Computed values

## Cu2In3 [P-3m1]
HSE results
DOS within ~0.2 eV of E_F: 0.339 states/eV per atom

## Sn2Ge3C [Imm2]
MS-PBEl results
DOS within ~0.2 eV of E_F: 0.115 states/eV per atom